Simulation summary

[r2SCAN] wurtzite-stannite Cu₂CdSiSe₄(010), terminated by 2 Se, with 2 Cu beneath: surface relaxation Δz of the outer Se atoms (relative to the slab center, outward positive) = 0.06 Å